Relaxed structures from a DFT study of Cu on Ag's site at the 1/2⟨110⟩ edge dislocation in Ag (Fm-3m)

They can include metastable forms and reference structures, such as a clean host or a free molecule. Learned potentials proposed many of the starting structures, and made any amorphous part.

The defect in the dipole's cell (Ag743Cu), relaxed in PBEsol with the first 502 atoms held:
744
Lattice="44.7243 0 0 0.0742 28.0606 2.4825 0 0 9.93" pbc="T T T"
Ag 17.828 1.309 0.727
Ag 14.84 1.382 0.706
Ag 21.371 8.113 0.733
Ag 26.768 0.944 0.816
Ag 29.738 0.881 0.825
Ag 32.713 0.858 0.827
Ag 35.686 0.871 0.828
Ag 38.652 0.923 0.821
Ag 41.619 1.02 0.801
Ag 23.794 1.052 0.793
Ag 20.813 1.187 0.76
Ag 2.205 8.219 0.763
Ag 18.615 8.267 0.823
Ag 4.942 8.344 0.886
Ag 15.89 8.344 0.969
Ag 7.666 8.354 1.034
Ag 10.408 8.318 1.119
Ag 13.159 8.323 1.093
Ag 7.291 3.689 1.427
Ag 10.323 3.689 1.405
Ag 13.361 3.683 1.412
Ag 16.388 3.652 1.448
Ag 22.384 3.413 1.539
Ag 1.283 3.509 1.516
Ag 19.396 3.549 1.497
Ag 4.277 3.631 1.471
Ag 28.517 10.221 1.529
Ag 31.339 10.193 1.513
Ag 34.165 10.188 1.512
Ag 36.99 10.206 1.524
Ag 39.812 10.262 1.542
Ag 28.304 3.215 1.581
Ag 31.247 3.175 1.585
Ag 34.188 3.17 1.587
Ag 37.128 3.201 1.586
Ag 25.353 3.294 1.567
Ag 40.073 3.27 1.574
Ag 43.03 3.377 1.551
Ag 25.702 10.288 1.553
Ag 22.903 10.407 1.585
Ag 42.62 10.367 1.566
Ag 20.121 10.562 1.635
Ag 39.712 17.345 1.584
Ag 25.831 17.373 1.585
Ag 17.342 10.686 1.708
Ag 23.053 17.515 1.652
Ag 20.268 17.665 1.696
Ag 17.464 17.769 1.726
Ag 14.562 10.723 1.789
Ag 8.808 5.973 2.09
Ag 11.844 5.965 2.076
Ag 14.892 5.957 2.115
Ag 32.773 19.72 2.148
Ag 17.975 5.896 2.209
Ag 5.738 5.956 2.161
Ag 30.025 19.703 2.204
Ag 35.52 19.691 2.205
Ag 41.464 5.625 2.344
Ag 23.972 5.651 2.331
Ag 44.409 5.737 2.311
Ag 21.005 5.773 2.288
Ag 2.676 5.865 2.253
Ag 32.761 12.556 2.338
Ag 27.299 19.698 2.344
Ag 38.246 19.675 2.345
Ag 29.819 5.511 2.363
Ag 32.726 5.492 2.366
Ag 35.631 5.503 2.367
Ag 38.542 5.545 2.361
Ag 26.904 5.562 2.354
Ag 27.154 12.611 2.386
Ag 29.958 12.569 2.353
Ag 35.565 12.558 2.35
Ag 38.371 12.588 2.378
Ag 24.356 12.707 2.422
Ag 41.173 12.672 2.41
Ag 21.567 12.853 2.458
Ag 18.78 12.996 2.5
Ag 24.57 19.807 2.48
Ag 40.269 26.726 2.541
Ag 25.29 26.754 2.535
Ag 22.306 26.885 2.501
Ag 19.326 27.015 2.471
Ag 16.354 27.112 2.452
Ag 15.985 13.076 2.55
Ag 21.801 19.961 2.551
Ag 18.983 20.08 2.573
Ag 31.277 26.631 2.572
Ag 34.289 26.625 2.573
Ag 37.287 26.649 2.564
Ag 28.276 26.666 2.561
Ag 19.32 1.252 3.226
Ag 13.339 1.399 3.183
Ag 16.335 1.353 3.197
Ag 31.307 7.837 3.17
Ag 34.17 7.833 3.171
Ag 25.595 7.933 3.179
Ag 28.447 7.867 3.174
Ag 37.033 7.854 3.174
Ag 39.893 7.911 3.177
Ag 22.768 8.042 3.195
Ag 42.737 8.008 3.181
Ag 0.821 8.142 3.21
Ag 28.582 14.949 3.192
Ag 31.373 14.935 3.154
Ag 34.161 14.929 3.153
Ag 36.953 14.933 3.188
Ag 25.787 15.014 3.243
Ag 39.749 14.986 3.238
Ag 28.253 0.907 3.305
Ag 31.225 0.865 3.309
Ag 34.2 0.86 3.31
Ag 37.169 0.891 3.308
Ag 25.282 0.993 3.289
Ag 40.134 0.966 3.295
Ag 22.304 1.118 3.26
Ag 43.105 1.082 3.269
Ag 19.987 8.192 3.252
Ag 3.578 8.291 3.299
Ag 22.998 15.146 3.287
Ag 20.211 15.298 3.324
Ag 17.251 8.322 3.375
Ag 6.304 8.363 3.445
Ag 17.415 15.407 3.36
Ag 20.63 22.358 3.43
Ag 17.692 22.455 3.404
Ag 14.527 8.338 3.522
Ag 23.609 22.231 3.481
Ag 9.034 8.334 3.572
Ag 11.785 8.315 3.603
Ag 26.657 22.117 3.568
Ag 38.895 22.092 3.571
Ag 29.737 22.073 3.653
Ag 32.779 22.068 3.678
Ag 35.819 22.06 3.653
Ag 5.781 3.67 3.93
Ag 8.806 3.692 3.894
Ag 11.843 3.686 3.887
Ag 14.876 3.675 3.91
Ag 32.771 17.316 3.92
Ag 35.542 17.3 3.949
Ag 23.871 3.349 4.037
Ag 41.549 3.32 4.047
Ag 44.516 3.442 4.017
Ag 20.892 3.481 4.002
Ag 2.778 3.575 3.977
Ag 17.894 3.609 3.955
Ag 27.108 10.249 4.022
Ag 29.928 10.204 4.002
Ag 32.752 10.188 3.993
Ag 35.578 10.193 3.999
Ag 38.402 10.228 4.015
Ag 24.3 10.341 4.05
Ag 41.218 10.309 4.035
Ag 27.222 17.332 4.026
Ag 30.001 17.311 3.951
Ag 38.321 17.31 4.025
Ag 26.83 3.249 4.058
Ag 29.776 3.19 4.066
Ag 32.718 3.168 4.068
Ag 35.658 3.181 4.069
Ag 38.599 3.23 4.064
Ag 44.016 10.436 4.065
Ag 21.511 10.482 4.09
Ag 24.442 17.438 4.104
Ag 18.733 10.634 4.151
Ag 15.952 10.715 4.233
Ag 21.663 17.594 4.159
Ag 18.868 17.723 4.195
Ag 22.225 24.591 4.223
Ag 19.252 24.716 4.192
Ag 13.175 10.72 4.3
Ag 31.262 24.349 4.346
Ag 34.299 24.343 4.347
Ag 28.23 24.369 4.316
Ag 37.328 24.352 4.319
Ag 25.218 24.456 4.268
Ag 16.433 5.937 4.64
Ag 7.278 5.972 4.6
Ag 10.327 5.968 4.559
Ag 13.363 5.963 4.571
Ag 31.397 19.716 4.645
Ag 34.149 19.71 4.645
Ag 19.499 5.839 4.736
Ag 4.199 5.92 4.693
Ag 28.363 5.532 4.842
Ag 31.273 5.498 4.847
Ag 34.178 5.494 4.849
Ag 37.086 5.52 4.848
Ag 25.441 5.602 4.827
Ag 40.001 5.581 4.837
Ag 22.495 5.708 4.795
Ag 42.932 5.678 4.812
Ag 1.173 5.801 4.769
Ag 31.359 12.56 4.825
Ag 34.163 12.555 4.823
Ag 36.968 12.568 4.845
Ag 28.661 19.69 4.751
Ag 36.885 19.673 4.752
Ag 28.556 12.584 4.85
Ag 39.773 12.623 4.877
Ag 25.754 12.651 4.886
Ag 22.96 12.776 4.922
Ag 25.937 19.738 4.901
Ag 17.839 27.069 4.942
Ag 20.174 12.93 4.96
Ag 17.383 13.045 5.007
Ag 23.192 19.886 5.006
Ag 20.397 20.026 5.048
Ag 26.782 26.703 5.033
Ag 38.779 26.68 5.037
Ag 23.798 26.817 5.001
Ag 20.815 26.952 4.968
Ag 29.774 26.643 5.051
Ag 32.783 26.625 5.056
Ag 35.791 26.632 5.053
Ag 32.767 14.932 5.63
Ag 35.556 14.927 5.65
Ag 20.813 1.187 5.725
Ag 17.828 1.309 5.692
Ag 14.84 1.382 5.671
Ag 29.877 7.848 5.654
Ag 32.739 7.832 5.652
Ag 35.602 7.84 5.655
Ag 27.019 7.895 5.659
Ag 38.464 7.878 5.658
Ag 24.177 7.982 5.667
Ag 41.318 7.954 5.66
Ag 21.371 8.113 5.698
Ag 44.147 8.07 5.673
Ag 2.206 8.219 5.728
Ag 29.979 14.938 5.652
Ag 38.352 14.95 5.695
Ag 27.184 14.973 5.7
Ag 24.391 15.073 5.749
Ag 26.768 0.944 5.781
Ag 29.738 0.881 5.79
Ag 32.713 0.858 5.792
Ag 35.686 0.87 5.793
Ag 38.651 0.923 5.786
Ag 41.619 1.02 5.766
Ag 23.794 1.052 5.758
Ag 18.615 8.267 5.788
Ag 21.605 15.224 5.789
Ag 18.814 15.36 5.824
Ag 4.942 8.344 5.851
Ag 15.89 8.344 5.934
Ag 22.113 22.297 5.934
Ag 19.157 22.411 5.897
Ag 7.666 8.354 5.999
Ag 25.123 22.168 6.002
Ag 10.408 8.318 6.084
Ag 13.159 8.323 6.058
Ag 28.201 22.086 6.099
Ag 37.353 22.067 6.1
Ag 31.261 22.07 6.155
Ag 34.295 22.064 6.155
Ag 4.277 3.631 6.436
Ag 7.291 3.689 6.392
Ag 10.324 3.689 6.37
Ag 13.361 3.683 6.378
Ag 16.388 3.652 6.413
Ag 31.386 17.315 6.411
Ag 34.156 17.31 6.41
Ag 28.304 3.215 6.546
Ag 25.353 3.294 6.532
Ag 40.073 3.27 6.54
Ag 22.384 3.413 6.504
Ag 43.03 3.377 6.516
Ag 1.283 3.509 6.481
Ag 19.396 3.549 6.462
Ag 28.517 10.221 6.494
Ag 31.34 10.193 6.478
Ag 34.165 10.188 6.477
Ag 36.99 10.206 6.489
Ag 25.702 10.289 6.518
Ag 39.812 10.262 6.507
Ag 42.62 10.367 6.531
Ag 28.612 17.314 6.467
Ag 36.931 17.296 6.466
Ag 39.712 17.345 6.549
Ag 25.831 17.373 6.55
Ag 31.247 3.175 6.55
Ag 34.188 3.17 6.552
Ag 37.128 3.201 6.55
Ag 22.903 10.407 6.55
Ag 20.121 10.562 6.6
Ag 23.053 17.515 6.617
Ag 17.343 10.687 6.673
Ag 20.268 17.665 6.661
Ag 17.464 17.769 6.691
Ag 23.719 24.522 6.727
Ag 20.736 24.657 6.689
Ag 17.773 24.765 6.664
Ag 14.563 10.723 6.754
Ag 32.781 24.347 6.833
Ag 35.816 24.342 6.819
Ag 26.722 24.403 6.775
Ag 29.744 24.354 6.817
Ag 38.835 24.379 6.779
Ag 11.843 5.965 7.041
Ag 5.738 5.956 7.126
Ag 8.807 5.973 7.055
Ag 14.893 5.957 7.08
Ag 32.773 19.72 7.113
Ag 2.676 5.865 7.218
Ag 17.974 5.896 7.174
Ag 30.026 19.703 7.169
Ag 35.52 19.691 7.17
Ag 29.819 5.511 7.328
Ag 32.726 5.492 7.331
Ag 35.631 5.503 7.332
Ag 38.542 5.546 7.326
Ag 26.904 5.562 7.319
Ag 41.464 5.625 7.309
Ag 23.972 5.651 7.296
Ag 44.409 5.737 7.276
Ag 21.005 5.773 7.252
Ag 29.958 12.569 7.318
Ag 32.761 12.556 7.303
Ag 35.565 12.558 7.314
Ag 38.371 12.589 7.343
Ag 27.299 19.698 7.309
Ag 38.246 19.675 7.31
Ag 27.154 12.611 7.351
Ag 24.356 12.707 7.386
Ag 41.173 12.673 7.375
Ag 21.567 12.853 7.423
Ag 24.57 19.807 7.445
Ag 19.326 27.015 7.436
Ag 16.354 27.112 7.416
Ag 18.78 12.996 7.465
Ag 15.985 13.076 7.515
Ag 21.801 19.961 7.516
Ag 18.983 20.08 7.538
Ag 31.277 26.631 7.537
Ag 34.289 26.625 7.538
Ag 37.287 26.649 7.529
Ag 28.276 26.666 7.526
Ag 40.269 26.726 7.506
Ag 25.29 26.754 7.5
Ag 22.306 26.885 7.466
Ag 13.339 1.398 8.148
Ag 31.307 7.837 8.135
Ag 34.17 7.833 8.136
Ag 25.595 7.933 8.144
Ag 28.447 7.867 8.139
Ag 37.033 7.854 8.139
Ag 39.893 7.911 8.141
Ag 42.737 8.008 8.146
Ag 31.374 14.934 8.119
Ag 34.161 14.929 8.118
Ag 22.304 1.118 8.225
Ag 43.105 1.082 8.234
Ag 19.32 1.252 8.191
Ag 16.335 1.353 8.162
Ag 22.768 8.043 8.16
Ag 0.821 8.142 8.175
Ag 19.987 8.192 8.217
Ag 28.582 14.949 8.157
Ag 36.954 14.932 8.153
Ag 25.787 15.014 8.208
Ag 39.749 14.986 8.203
Ag 28.253 0.907 8.27
Ag 31.225 0.865 8.274
Ag 34.2 0.86 8.275
Ag 37.169 0.891 8.273
Ag 25.282 0.993 8.254
Ag 40.134 0.966 8.26
Ag 3.578 8.291 8.264
Ag 17.251 8.322 8.34
Ag 22.998 15.146 8.252
Ag 20.211 15.298 8.289
Ag 17.414 15.407 8.325
Ag 6.304 8.363 8.41
Ag 23.609 22.231 8.445
Ag 20.63 22.358 8.395
Ag 17.692 22.455 8.369
Ag 9.034 8.333 8.537
Ag 14.527 8.338 8.487
Ag 26.657 22.117 8.533
Ag 38.895 22.092 8.536
Ag 11.785 8.315 8.568
Ag 29.736 22.073 8.618
Ag 32.778 22.068 8.644
Ag 35.819 22.06 8.618
Ag 2.778 3.575 8.942
Ag 17.894 3.609 8.92
Ag 5.782 3.67 8.895
Ag 8.805 3.692 8.86
Ag 11.843 3.686 8.852
Ag 14.877 3.675 8.874
Ag 30 17.311 8.915
Ag 32.771 17.316 8.884
Ag 35.542 17.3 8.913
Ag 26.83 3.249 9.023
Ag 29.776 3.19 9.031
Ag 32.718 3.168 9.033
Ag 35.658 3.181 9.034
Ag 38.599 3.23 9.029
Ag 23.871 3.349 9.002
Ag 41.55 3.319 9.012
Ag 44.516 3.442 8.982
Ag 20.893 3.481 8.967
Ag 27.108 10.249 8.987
Ag 29.928 10.204 8.967
Ag 32.752 10.188 8.958
Ag 35.578 10.193 8.964
Ag 38.402 10.228 8.98
Ag 24.3 10.341 9.015
Ag 41.218 10.309 9
Ag 44.016 10.436 9.03
Ag 27.222 17.332 8.99
Ag 38.321 17.309 8.989
Ag 21.51 10.483 9.055
Ag 18.732 10.634 9.116
Ag 24.442 17.438 9.068
Ag 21.663 17.594 9.123
Ag 15.952 10.715 9.198
Ag 18.868 17.723 9.159
Ag 25.218 24.456 9.233
Ag 22.225 24.591 9.188
Ag 19.252 24.716 9.157
Ag 13.175 10.721 9.265
Ag 31.262 24.349 9.311
Ag 34.3 24.343 9.312
Ag 28.231 24.369 9.281
Ag 37.328 24.352 9.284
Ag 10.328 5.968 9.524
Ag 13.363 5.963 9.535
Ag 16.434 5.937 9.606
Ag 7.278 5.973 9.566
Ag 31.397 19.716 9.609
Ag 34.149 19.71 9.609
Ag 1.173 5.801 9.734
Ag 19.5 5.839 9.701
Ag 4.199 5.92 9.658
Ag 28.661 19.69 9.715
Ag 36.885 19.673 9.716
Ag 28.363 5.532 9.807
Ag 31.273 5.498 9.812
Ag 34.178 5.494 9.814
Ag 37.086 5.52 9.813
Ag 25.441 5.602 9.792
Ag 40.001 5.581 9.802
Ag 22.495 5.708 9.76
Ag 42.932 5.678 9.777
Ag 28.556 12.584 9.816
Ag 31.36 12.56 9.79
Ag 34.163 12.555 9.788
Ag 36.968 12.568 9.81
Ag 39.773 12.623 9.842
Ag 25.754 12.651 9.851
Ag 22.961 12.776 9.887
Ag 20.174 12.93 9.925
Ag 25.937 19.739 9.865
Ag 20.815 26.952 9.932
Ag 17.839 27.069 9.906
Ag 17.383 13.045 9.972
Ag 23.192 19.886 9.97
Ag 20.397 20.026 10.012
Ag 29.774 26.643 10.015
Ag 32.783 26.625 10.02
Ag 35.791 26.632 10.017
Ag 26.782 26.703 9.997
Ag 38.779 26.68 10.001
Ag 23.798 26.817 9.965
Ag 29.877 7.848 10.619
Ag 32.739 7.832 10.617
Ag 35.602 7.84 10.62
Ag 27.019 7.895 10.624
Ag 38.464 7.878 10.623
Ag 24.177 7.982 10.632
Ag 41.318 7.954 10.625
Ag 44.147 8.07 10.638
Ag 29.979 14.938 10.616
Ag 32.767 14.932 10.595
Ag 35.557 14.928 10.613
Ag 38.352 14.95 10.66
Ag 27.184 14.973 10.664
Ag 24.391 15.073 10.713
Ag 21.605 15.224 10.753
Ag 18.814 15.36 10.788
Ag 22.113 22.297 10.898
Ag 19.158 22.411 10.861
Ag 25.123 22.168 10.966
Ag 28.2 22.085 11.064
Ag 31.261 22.07 11.119
Ag 34.295 22.064 11.119
Ag 37.354 22.067 11.065
Ag 28.612 17.314 11.432
Ag 31.387 17.315 11.375
Ag 34.156 17.31 11.374
Ag 36.93 17.296 11.43
Ag 17.773 24.765 11.628
Ag 26.722 24.403 11.739
Ag 38.835 24.379 11.743
Ag 23.719 24.522 11.691
Ag 20.736 24.657 11.653
Ag 32.781 24.346 11.797
Ag 35.816 24.342 11.783
Ag 29.744 24.354 11.781
Ag 2.852 1.276 0.741
Ag 5.832 1.368 0.715
Ag 8.822 1.404 0.701
Ag 11.832 1.405 0.698
Ag 44.596 1.147 0.771
Ag 0.685 10.513 1.604
Ag 3.463 10.661 1.665
Ag 6.243 10.737 1.746
Ag 42.492 17.479 1.653
Ag 0.552 17.631 1.697
Ag 3.352 17.747 1.723
Ag 14.644 17.824 1.749
Ag 6.17 17.855 1.714
Ag 9.019 10.732 1.815
Ag 11.79 10.718 1.831
Ag 8.997 17.842 1.756
Ag 11.82 17.844 1.761
Ag 43.965 12.809 2.443
Ag 7.436 27.147 2.448
Ag 10.403 27.17 2.443
Ag 13.381 27.161 2.445
Ag 2.026 12.96 2.48
Ag 4.818 13.073 2.523
Ag 40.98 19.774 2.481
Ag 4.712 20.14 2.543
Ag 7.527 20.186 2.548
Ag 43.252 26.847 2.508
Ag 1.508 26.976 2.478
Ag 4.475 27.083 2.458
Ag 7.613 13.111 2.572
Ag 10.404 13.104 2.603
Ag 13.192 13.098 2.594
Ag 43.753 19.925 2.553
Ag 1.854 20.05 2.571
Ag 10.398 20.2 2.581
Ag 13.267 20.192 2.582
Ag 16.131 20.155 2.579
Ag 1.361 1.215 3.239
Ag 4.341 1.329 3.21
Ag 7.324 1.393 3.19
Ag 10.327 1.409 3.182
Ag 42.54 15.107 3.282
Ag 0.602 15.26 3.318
Ag 3.395 15.386 3.348
Ag 6.198 15.469 3.371
Ag 9.004 15.479 3.406
Ag 11.807 15.477 3.415
Ag 14.611 15.46 3.395
Ag 0.204 22.322 3.432
Ag 3.146 22.424 3.403
Ag 6.051 22.501 3.402
Ag 8.948 22.529 3.386
Ag 11.859 22.537 3.386
Ag 14.77 22.513 3.391
Ag 41.946 22.196 3.483
Ag 2.074 10.591 4.114
Ag 41.103 17.405 4.104
Ag 4.853 10.71 4.187
Ag 43.883 17.557 4.161
Ag 1.952 17.696 4.196
Ag 4.763 17.795 4.203
Ag 7.581 17.84 4.221
Ag 10.405 17.847 4.245
Ag 13.231 17.837 4.24
Ag 16.055 17.802 4.221
Ag 43.332 24.554 4.228
Ag 1.581 24.681 4.196
Ag 4.531 24.78 4.184
Ag 7.471 24.84 4.176
Ag 16.296 24.804 4.174
Ag 10.407 24.861 4.166
Ag 13.349 24.851 4.168
Ag 7.632 10.74 4.268
Ag 10.405 10.721 4.314
Ag 40.339 24.426 4.272
Ag 42.571 12.736 4.909
Ag 0.634 12.887 4.944
Ag 39.611 19.711 4.901
Ag 5.955 27.124 4.936
Ag 14.868 27.141 4.929
Ag 8.921 27.168 4.929
Ag 11.893 27.172 4.927
Ag 3.421 13.023 4.983
Ag 6.216 13.099 5.03
Ag 42.359 19.851 5.009
Ag 41.761 26.783 5.007
Ag 44.742 26.914 4.975
Ag 2.989 27.039 4.951
Ag 9.009 13.108 5.075
Ag 11.797 13.102 5.087
Ag 14.587 13.092 5.057
Ag 0.434 19.993 5.05
Ag 3.275 20.101 5.058
Ag 17.559 20.122 5.059
Ag 6.118 20.168 5.061
Ag 8.966 20.198 5.066
Ag 11.834 20.2 5.067
Ag 14.7 20.178 5.064
Ag 44.595 1.149 5.737
Ag 2.852 1.276 5.706
Ag 5.831 1.368 5.68
Ag 8.822 1.405 5.667
Ag 11.834 1.407 5.664
Ag 41.147 15.039 5.744
Ag 43.935 15.184 5.784
Ag 2 15.331 5.818
Ag 4.797 15.433 5.842
Ag 16.013 15.44 5.861
Ag 7.6 15.476 5.873
Ag 10.403 15.482 5.898
Ag 13.208 15.472 5.891
Ag 43.442 22.261 5.937
Ag 1.673 22.38 5.898
Ag 4.597 22.465 5.892
Ag 7.504 22.518 5.884
Ag 10.408 22.54 5.868
Ag 13.315 22.53 5.871
Ag 16.229 22.489 5.878
Ag 40.43 22.137 6.005
Ag 0.685 10.513 6.569
Ag 3.463 10.661 6.631
Ag 42.493 17.48 6.618
Ag 6.243 10.737 6.712
Ag 0.556 17.633 6.664
Ag 3.361 17.755 6.689
Ag 6.171 17.819 6.698
Ag 11.816 17.846 6.727
Ag 14.643 17.824 6.714
Ag 8.988 17.85 6.723
Ag 41.837 24.488 6.732
Ag 0.095 24.621 6.694
Ag 3.055 24.737 6.671
Ag 6.002 24.808 6.665
Ag 14.823 24.833 6.652
Ag 8.942 24.858 6.653
Ag 11.88 24.863 6.65
Ag 9.019 10.732 6.78
Ag 11.79 10.719 6.797
Ag 43.966 12.81 7.408
Ag 2.028 12.963 7.446
Ag 40.98 19.774 7.446
Ag 1.504 26.981 7.445
Ag 4.473 27.084 7.424
Ag 7.436 27.149 7.414
Ag 10.408 27.175 7.411
Ag 13.382 27.162 7.41
Ag 4.819 13.075 7.489
Ag 7.612 13.113 7.539
Ag 43.753 19.926 7.519
Ag 1.853 20.053 7.541
Ag 13.267 20.193 7.549
Ag 16.131 20.155 7.544
Ag 43.251 26.848 7.474
Ag 10.402 13.108 7.569
Ag 13.191 13.1 7.559
Ag 4.709 20.14 7.573
Ag 7.525 20.188 7.58
Ag 10.398 20.204 7.552
Ag 10.326 1.407 8.146
Ag 1.362 1.214 8.204
Ag 4.341 1.328 8.174
Ag 7.324 1.391 8.154
Ag 42.542 15.108 8.247
Ag 0.605 15.262 8.284
Ag 3.401 15.398 8.315
Ag 6.198 15.472 8.345
Ag 8.998 15.49 8.373
Ag 11.804 15.479 8.38
Ag 14.61 15.46 8.36
Ag 41.944 22.197 8.449
Ag 0.2 22.324 8.399
Ag 3.133 22.431 8.372
Ag 6.052 22.466 8.384
Ag 8.961 22.537 8.354
Ag 11.862 22.539 8.353
Ag 14.772 22.514 8.356
Ag 2.074 10.592 9.079
Ag 41.104 17.405 9.069
Ag 43.887 17.559 9.126
Ag 4.533 24.772 9.145
Ag 7.469 24.83 9.138
Ag 16.297 24.804 9.139
Ag 10.411 24.864 9.135
Ag 13.352 24.852 9.134
Ag 4.853 10.712 9.152
Ag 7.632 10.741 9.233
Ag 1.96 17.701 9.16
Ag 4.78 17.827 9.188
Ag 13.228 17.839 9.205
Ag 16.054 17.802 9.185
Ag 7.565 17.87 9.204
Ag 10.398 17.852 9.209
Ag 40.338 24.426 9.237
Ag 43.33 24.555 9.194
Ag 1.577 24.683 9.165
Ag 10.404 10.723 9.278
Ag 42.57 12.736 9.873
Ag 0.633 12.886 9.908
Ag 3.422 13.027 9.948
Ag 39.612 19.71 9.866
Ag 44.74 26.916 9.941
Ag 2.992 27.035 9.915
Ag 5.955 27.12 9.899
Ag 14.869 27.142 9.894
Ag 8.918 27.163 9.893
Ag 11.895 27.172 9.893
Ag 6.216 13.102 9.996
Ag 9.008 13.113 10.04
Ag 14.588 13.092 10.022
Ag 42.363 19.851 9.974
Ag 0.443 19.993 10.016
Ag 3.308 20.101 10.023
Ag 17.559 20.123 10.024
Cu 6.117 20.166 10.023
Ag 8.934 20.197 10.03
Ag 11.826 20.2 10.032
Ag 14.698 20.178 10.029
Ag 41.76 26.783 9.972
Ag 11.797 13.102 10.051
Ag 41.146 15.039 10.708
Ag 43.933 15.184 10.748
Ag 1.997 15.329 10.78
Ag 4.797 15.442 10.808
Ag 16.013 15.44 10.825
Ag 7.599 15.486 10.839
Ag 4.621 22.438 10.835
Ag 7.479 22.482 10.826
Ag 10.4 22.535 10.834
Ag 13.313 22.529 10.836
Ag 16.229 22.488 10.843
Ag 10.406 15.48 10.861
Ag 13.209 15.471 10.855
Ag 43.445 22.261 10.902
Ag 1.682 22.376 10.865
Ag 40.431 22.137 10.97
Ag 3.066 24.727 11.632
Ag 6.002 24.806 11.621
Ag 8.931 24.844 11.613
Ag 14.822 24.832 11.618
Ag 11.877 24.859 11.615
Ag 41.838 24.487 11.697
Ag 0.098 24.619 11.659
